| compound | case | functional | remark | E_diss at 0 K [eV] |
|---|---|---|---|---|
| gas-phase dissociation Hacac⁺ → CH3CCHC(O)CH3⁺ + OH | parent molecule: acetylacetone (enol) | ωB97M-V//ωB97X-D3(BJ) | not checked against measurements | 3.87 |
| gas-phase fragmentation of the rearranged WH₃⁺ cation to H⁺ and neutral WH₂ | - | ωB97M-V//ωB97X-D3(BJ) | not checked against measurements; a ground state's spin is unsure | 7.76 |
| gas-phase dissociation Al(OAc)⁺ → Al + OAc⁺ (rearranged) | - | ωB97M-V//ωB97X-D3(BJ) | not checked against measurements | 5.13 |
| removal of one neutral C₂H₄ fragment from the free Ru(C₂H₄)(CO)₃⁻ ion to leave Ru(CO)₃⁻ | - | ωB97M-V//ωB97X-D3(BJ) | not checked against measurements | 1.40 |
| gas-phase dissociation Htriaz⁺ (rearranged) → (CH3)2CHNNNH⁺ + iPr | parent molecule: 1,3-diisopropyltriazene | ωB97M-V//ωB97X-D3(BJ) | not checked against measurements; the ion is at best metastable | 3.03 |
| formation of the F⁺ fragment ion from gaseous AsFBr₂⁺ by neutral loss of AsBr₂ | - | ωB97M-V//ωB97X-D3(BJ) | not checked against measurements | 11.55 |
| gas-phase dissociation Ru(CO)4(CNMe)⁺ → Ru(CO)3(CNMe) + CO⁺ | CNMe: methyl isocyanide | ωB97M-V//ωB97X-D3(BJ) | not checked against measurements | 8.87 |
| gas-phase dissociation Al(acac)2⁺ → Al(acac)⁺ + acac | acac: acetylacetonato | ωB97M-V//ωB97X-D3(BJ) | not checked against measurements | 7.03 |
| gas-phase dissociation GeCl2(thf)⁺ → GeCl2⁺ + THF | thf: tetrahydrofuran | ωB97M-V//ωB97X-D3(BJ) | not checked against measurements | 2.49 |
| gas-phase dissociation AlH2(nBu)⁻ → AlH(nBu)⁻ + H | - | ωB97M-V//ωB97X-D3(BJ) | not checked against measurements | 2.76 |
| gas-phase dissociation Htriaz⁻ → (CH3)2CHNN⁻ (as loosely held pieces) + NHiPr | parent molecule: 1,3-diisopropyltriazene | ωB97M-V//ωB97X-D3(BJ) | not checked against measurements; more diffuse functions might bind the anion more; the ion is at best metastable | 0.70 |
| unimolecular decomposition ZrF₃(OH)⁻ → F⁻ + ZrF₂(OH) in vacuum | - | ωB97M-V//ωB97X-D3(BJ) | not checked against measurements | 3.57 |
| gas-phase dissociation AlMe(NMe2)⁻ → AlMe + NMe2⁻ | - | ωB97M-V//ωB97X-D3(BJ) | not checked against measurements | 2.82 |
| gas-phase dissociation TiCl3(NEtMe)⁻ → TiCl2(NEtMe)⁻ + Cl | - | ωB97M-V//ωB97X-D3(BJ) | not checked against measurements | 4.98 |
| gas-phase dissociation ZnMe(hmds)⁺ → ZnMe⁺ + hmds | hmds: bis(trimethylsilyl)amido | ωB97M-V//ωB97X-D3(BJ) | not checked against measurements | 3.39 |
| CF₃SF₅⁻(g) → SF₄CF₃⁻(g) + F(g) | parent molecule: trifluoromethylsulfur pentafluoride | ωB97M-V//ωB97X-D3(BJ) | not checked against measurements | 1.54 |